Calculations on interstitial H next to interstitial H in Si2N2O (Cmc21) (charge +1, spin 1/2, about C1 symmetry, nucleus: N with 3 Si at 1.72 to 1.73 Å, 2.46 Å from the atom with the most spin) with hybrid DFT (HSE06) (remark: this charge is never the stable one) yield an isotropic hyperfine parameter A_iso of ¹⁴N of 7.83 MHz, a nitrogen-14 anisotropic hyperfine parameter (A∥ − a)/2 of 2.83 MHz, a quadrupolar coupling constant C_Q for nitrogen-14 of -2.03 MHz, an asymmetry of the EFG tensor of 0.04, a site spin magnetisation (Voronoi-cell integration) of 0.047 electrons and an integrated s spin density inside the atomic PAW sphere of 0.003 electrons.
With r2SCAN+rVV10, we obtain for the reaction O-HfI3* + H2O + H2O → O-HfI2(OH)* + HI + H2O (co-reactant's ligand exchange; following O-H* + HfI4 → O-HfI3* + HI; the grafted Hf is bonded to one O and one OH of the surface) on hydroxylated α-cristobalite SiO2(101) with 4.9 single silanols per nm² (lateral cell area of 1.63 nm²) (remark: not checked against measurements) a ΔE_coads, both molecules before reaction, negative means bound of -1.85 eV and an overall reaction energy, from separated reactants to separated products of 0.05 eV.
With transition-state theory on RPBE//r2SCAN+rVV10, we obtain for the reaction N-H* + HfCl4 → N-HfCl3* + HCl (first ligand exchange) on Si(100)-(2×1), with one NH2 and one H on each dimer, and every NH2 on the same side of the row (1.18 nm² cell) (remark: r2SCAN+rVV10 missed its lab check on barriers; a higher saddle may lie on the way; the products lie above the transition state) a log10 of the reaction rate per free site in s⁻¹ from the gas at 1 Torr and 300 °C of -5.2, a log10 of the reaction rate per free site in s⁻¹ from the gas at 1 Torr and 400 °C of -4.5, a log10 of the rate coefficient in s⁻¹ for crossing the barrier out of the adsorbed state at 100 °C of 3.7, a log10 of the rate coefficient in s⁻¹ for crossing the barrier out of the adsorbed state at 200 °C of 5.7 and a log10 of the rate coefficient in s⁻¹ for crossing the barrier out of the adsorbed state at 300 °C of 6.9.
With CCSD(T)//ωB97X-D3(BJ), we obtain for the gas-phase dissociative ionization e⁻ + SnH3(OMe) → SnH3⁺ + OCH3 + 2 e⁻ (remark: not checked against measurements) a minimum energy thermochemically required for the reaction at 0 K of 10.98 eV.
Calculations on chlorine adatom on the silicon-terminated TaSi2(10-12) surface with rev-vdW-DF2 (remark: this method missed its lab check) yield an E_ads (negative if bound) of -3.62 eV and a reaction energy of formation from gaseous HCl and gaseous H2 of -1.35 eV.
Calculations on the reaction La-O + H2O → La-OH + H-O of one molecule with one La-O bond in La2Si2O7 (amorphous) (one typical site: 2.43 Å bond, attacked La with 8 O neighbors, leaving O with 1 Si and 2 La neighbors, angles to the bond 108° and 157°) with r2SCAN+rVV10 (remark: a learned potential made the glass; other bonds change too; rough, as the saddle's unstable mode wasn't resolved) yield a ΔE_ZPE at the TS (vs. free gas + empty glass) of 0.07 eV.
Calculations on C6H6 on Ru(10-15) with RPBE//rev-vdW-DF2 (remark: the same calculation in rev-vdW-DF2 missed its lab check on binding energies) yield a G_ads (harmonic), 10 Pa, 200 °C of 0.26 eV, a G_ads (harmonic), 10 Pa, 300 °C of 0.51 eV and a G_ads (harmonic), 10 Pa, 400 °C of 0.75 eV.
Calculations on gaseous CHCl=CHCl (name: (Z)-1,2-dichloroethylene) with ωB97X-D3(BJ) yield a distance between bonded carbon and chlorine atoms of 1.712 angstrom, a distance between bonded carbon and hydrogen atoms of 1.082 angstrom and a C–C separation of 1.323 angstrom.
With r2SCAN (VASP), we obtain for Se on Ge's site at the intrinsic stacking fault on (111) in Ge (Fd-3m) (charge 0, relative to its site in the bulk) (remark: not checked against measurements; the reference site may not be converged) an E_site at d = 0.4 Å from the fault center (hexagonal layer) of -0.306 eV, an E_site at d = 2.9 Å from the fault center (hexagonal layer) of -0.057 eV, a site energy at 3.7 Å from the fault center (cubic stacking) of -0.187 eV and a site energy at 10.3 Å from the fault center (cubic stacking) of -0.031 eV.
With HSE06 on r2SCAN+rVV10 geometries, we obtain for zinc blende GaN with Zn on 16.7% of the cation sites and Si on 16.7% of the cation sites (stress-free, one quasi-random Ga32Zn8Si8N48 cell) (remark: this method missed its lab check) a calculated band-gap energy (counting any defect levels) of 2.94 eV.
Calculations on Ir(C2H4)2 → Ir(C2H4) + C2H4 (gas phase) with PBE0-D3(BJ)//ωB97X-D3(BJ) (remark: not checked against measurements) yield a ΔE_diss(0 K) of 2.36 eV.
With ωB97M-V/SMD//B3LYP-D4, we obtain for the third intermediate in the aqueous cleavage of the Si-N bond of Si(NHSiH3)(NH2)2-NHSiH3 (a cluster model of silicon nitride) by HF2⁻ (3 further explicit waters, etchant at 1 mol/L, associative path; at this point: adduct) a Wiberg bond index of the Si–N bond to the leaving group of 0.78, an IAO atomic charge at the Si centre of 1.76 e, an IAO atomic charge on the departing N atom of -1.18 e and a WBI of the newly formed Si–F bond of 0.45.
Calculations on the reaction Zr* + F* + CH3OH(g) → Zr(OCH3)* + HF(g) at a top Zr atom (originally bonded to 6 F) on (-111) surface of β-ZrF4 (A = 1.80 nm² per surface cell) with rev-vdW-DF2//r2SCAN+rVV10 (remark: not checked against measurements) yield a ligand-uptake reaction energy of 0.06 eV.
Calculations on a C atom (bonded to H and 2 C) of intact adsorbed HfCp2Me2 on clean Mo(110) surface (coverage 0.89 × 10¹⁴ cm⁻²) with r2SCAN ΔSCF on r2SCAN+rVV10 geometries (remark: its lab check passed, but had no case like this; partly dissociated, with a bond stretched by over 18%; at best metastable, as a reacted form is lower) yield a binding energy of the C 1s photoemission line (zero at the Fermi level, calibrated using one measured line) of 284.24 eV.
With ωB97M-V/SMD//B3LYP-D4 with 12 explicit outer waters, we obtain for the equilibrium in water between reactants [TeO(OH)5]⁻ + C2H4O2 and products [TeO(C2H3O2)(OH)4]⁻ + H2O (ligand, in any protonation state: acetate) (remark: not checked against measurements, and ωB97M-V/SMD's mean absolute error on binding constants is 1.8 log units) a log_10 K (25 °C) of -0.7 and a standard reaction free energy ΔG° at 25 °C of 4.1 kJ/mol.
Calculations on a Ga atom (neighbours O at 1.80, 1.88, 1.88 and 1.89 Å; nearest metal Ga at 2.90 Å; 2.35 Å from the defect) at an O vacancy holding two H (charge +1; as H2; the missing O was bonded to 2 In, 1 Ga and 1 Zn; nearest metals Zn at 2.3 Å, In at 2.3 Å, In at 2.5 Å, Ga at 2.5 Å and In at 3.3 Å) in a-In–Ga–Zn–O with cation ratio In:Ga:Zn = 1:2:1 with HSE06 on r2SCAN geometries (remark: not checked against measurements; a learned potential made the glass; this method's Ga and In couplings were 30 to 70% too small in two measured radicals; the isotropic part lacks core polarization; this form is never the stable one in HSE06) yield an A_iso(⁶⁹Ga) of 58.2 MHz, a ⁶⁹Ga principal HFCC (smallest in magnitude) of 52.5 MHz, an intermediate-magnitude principal component of the gallium-69 hyperfine interaction of 53.4 MHz and a principal value of A(⁶⁹Ga) with the largest magnitude of 68.6 MHz.
With DFT (r2SCAN), we obtain for the complex formed by a gallium monovacancy and hydrogen at an interstitial site in hexagonal GaN (charge -1, C1 but nearly Cs symmetry, local vibrational mode: the 4th highest of 4, mostly of atoms other than the defect's H, in a phonon gap) a fractional contribution to the kinetic energy of the mode from one nitrogen atom located 1.03 Å from the defect hydrogen of 0.69 and a mode kinetic energy fraction on the defect H of 0.05.
Calculations on SiH2F2* dissociation to SiHF2* + H* at the (110) surface of tungsten with rev-vdW-DF2 (remark: this method missed its lab check; it probably has a faster way to split) yield an E_a from the adsorbed reactant of 0.06 eV and a transition-state energy relative to the gas-phase reactant of -2.21 eV.
With PBE0-D3(BJ), we obtain for gaseous P(OEt)3 a molecular dipole moment of 1.52 D, a highest occupied molecular orbital (HOMO) energy of -6.83 eV, a calculated HOMO-LUMO energy gap of 6.71 eV, a zero-point vibrational energy (ZPVE) of 562.6 kJ/mol, a standard molar entropy at 298 K of 482 J/(mol K) and a harmonic IR peak position of the most intense band of 1094 1/cm.
With DFT (r2SCAN), we obtain for an O atom (bonded to 3 Ga; 3.22 Å from the defect) at an O vacancy (charge +2; the missing O was bonded to 2 In and 1 Ga; nearest metals In at 2.1 Å, In at 2.7 Å, Ga at 3.0 Å, Ga at 3.1 Å and Ga at 3.2 Å) in amorphous In-Ga oxide (In:Ga = 1:1) (remark: not checked against measurements; a learned potential made the glass; includes a lasting rearrangement of the glass; without the cell's charged background, about 0.2 eV higher per unit of positive charge; with the core hole its sign may differ) an O 1s XPS binding energy shift (initial-state approximation) referenced to the mean of all O sites in the defect-free film of 0.30 eV and an O 1s binding energy shift in the initial-state approximation, relative to the same atom without the defect of -0.04 eV.
Calculations on F at the Σ9 (221)[1-10] symmetric tilt grain boundary in fcc Rh (substituting for Rh, 4.62 solute atoms per nm²) with r2SCAN + Landauer transport (remark: this method missed its lab check on pure metals' clean boundaries; the solute changed the boundary's structure; may not be converged) yield a solute-induced increase in specific grain boundary resistance of 0.177 fΩ m², an area-normalized resistance of 0.582 fΩ m², an average electron reflection coefficient of 56.8 % and a conductance per area from the Landauer formula of 0.9761 ×10¹⁵ S/m².
With r2SCAN+rVV10, we obtain for the band of the bend of OH bonded to two Al (mixed with the bend of OH bonded to two Al and Hf; the lower in wavenumber of 2 such; 3 modes per cell) at the reacting site after the step O-H* + HfI4 → O-HfI3* + HI on hydroxylated α-Al2O3(0001), with 15.3 bridging OH per nm² (1.4 nm² cell) (remark: the product may have lower forms) a portion of the band attributable to the stated motion of 71 %.
With r2SCAN+rVV10, we obtain for an orthorhombic (Pca2_1) Hf0.5Zr0.5O2(111) ferroelectric capacitor with Ru(0001) electrodes at zero bias (6-cation-layer ordered-alloy film, hcp Ru coherently strained to it, single domain, abrupt interfaces, cubic fluorite as the polarization reference, 1/2 H added at the top contact per cation of the outermost layer, polarized upward) (remark: the same calculation in HSE06 missed its lab check) a Schottky barrier for electrons Φ_Bn (P away from the contact) of 1.83 eV, a φ_Bn at the interface where P points from the film into the electrode of 1.93 eV, an E_F − E_V at the interface that the polarisation points away from of 2.77 eV and a φ_Bp at the interface where P points from the film into the electrode of 2.67 eV.
With scalar-relativistic r2SCAN, we obtain for an isolated neutral He–B atom pair (most stable electronic state found) an ε_HOMO(R = 1.2 Å) of -4.75 eV, an ε_HOMO(R = 1.3 Å) of -4.62 eV, an ε_HOMO(R = 1.4 Å) of -4.53 eV, an ε_HOMO(R = 1.5 Å) of -4.47 eV, an ε_HOMO(R = 1.6 Å) of -4.44 eV and an ε_HOMO(R = 1.8 Å) of -4.44 eV.
Calculations on the reaction O-H* + O-W(NtBu)2(NMe2)* → (O)2W(NtBu)2* + HNMe2 (later ligand exchange; following O-H* + W(NtBu)2(NMe2)2 → O-W(NtBu)2(NMe2)* + HNMe2; the grafted W is bonded to one O and one OH of the surface) on amorphous InGaZnO4 with an areal OH density of 6.9 groups/nm² (lateral cell area of 1.16 nm²) with transition-state theory on r2SCAN+rVV10 (remark: this method missed its lab check on barriers; one patch of a glass that a learned potential made) yield a log₁₀ of the first-order rate constant for barrier crossing at 100 °C, in s⁻¹ of 0.3, a log₁₀ of the first-order rate constant for barrier crossing at 200 °C, in s⁻¹ of 2.9, a log₁₀ of the first-order rate constant for barrier crossing at 300 °C, in s⁻¹ of 4.6 and a log₁₀ of the first-order rate constant for barrier crossing at 400 °C, in s⁻¹ of 5.8.
With rev-vdW-DF2 on r2SCAN+rVV10 geometries, we obtain for the reaction Si-Si + H2O → Si-OH + H-Si of one molecule with one Si-Si bond in SiOₓ (amorphous, x = 1.5, cell formula Si44O66) (at one 2.42 Å bond picked for a low transition state and for a low product, with the attacked Si bonded to 2 O and 2 Si, and the leaving Si to 2 O and 2 Si at angles of 102°, 111° and 117° to the bond) (remark: barely checked against measurements; the glass is a bond-switching model; probably about 0.2 eV too low, to judge by coupled cluster on molecules) an E_TS (vs. free gas + empty glass) of 1.02 eV and a reaction barrier measured from the molecule's most stable state beside the bond of 1.26 eV.
With ωB97M(2)//PBE0-D3(BJ), we obtain for the gas-phase reaction CH3CHNC(CH3)NC(CH2)CH3 → CH3C(CH2)NCCH3 + CH3CHN (remark: not checked against measurements) a molar reaction enthalpy at 298 K of 332.8 kJ/mol.
Calculations on the reaction Si3H8* → SiH3SiH2* + SiH3* on Si-terminated C54-TiSi2(111) precovered with 10.3 Cl per nm² (lateral cell area: 1.36 nm²) with optB88-vdW//rev-vdW-DF2 (remark: the same calculation in rev-vdW-DF2 missed its lab check on clean surfaces' barriers; the layer has a lower arrangement that the search missed; the saddle has no imaginary mode on a rigid slab; the surface itself rearranges; counts from the reactant's rearranged layer; the top may be too high, as its layer is in a higher form than the reactant's; may include a further rebuilding of the surface; it binds differently on the clean surface) yield a ΔΔE_TS (covered − clean, each vs. gas phase) of 2.25 eV.
With CCSD(T)//PBE0-D3(BJ), we obtain for the gas-phase reaction Zn(acac)2(NHMe2) → Zn(acac)2 + HNMe2 (acac: acetylacetonato) (remark: not checked against measurements) a BDE at 298 K of 61.8 kJ/mol.
Calculations on a scandium-on-indium substitution in cubic InAs (F-43m) (neutral charge state) with DFT (PBEsol) (remark: the host's gap nearly or wholly closes in this functional) yield an isotropic on-site force constant of Sc of 8.4 eV/Å².
With LAK on r2SCAN geometries, we obtain for a Zn atom (bonded to 4 O; 3.74 Å from the defect) at interstitial H (charge +1; as a hydroxyl; nearest metals Zn at 2.3 Å, In at 2.6 Å, In at 2.7 Å, In at 2.8 Å and In at 2.9 Å) in amorphous In-Ga-Zn oxide (In:Ga:Zn = 5:1:3) (remark: such values missed their lab check; a learned potential made the glass; the sign means little, as η is near 1) a C_Q(⁶⁷Zn) of 24.2 MHz.
Calculations on the reaction Mo(PhEt)2 → C16H19Mo* + H* (by C-H scission, on the surface's metal atoms; Mo(PhEt)2 = bis(ethylbenzene)molybdenum) at a full inhibitor layer of bis(dimethylamino)dimethylsilane (bound by SiMe2(NMe2)2 → SiC4H12N* + C2H6N*; 1.1 per nm²), less one molecule per cell, on bare TiN(100) (1.78 nm² cell, gas at 10 Pa) with transition-state theory on r2SCAN+rVV10 (remark: not checked against measurements; from a constrained structure, not a true saddle; with estimated vibrations) yield a log10 A (s⁻¹), reaction from the adsorbed state, 250 °C of 13.1 and a log10 of the first-order rate constant for reaction of the adsorbed species, in s⁻¹, at 250 °C of 3.7.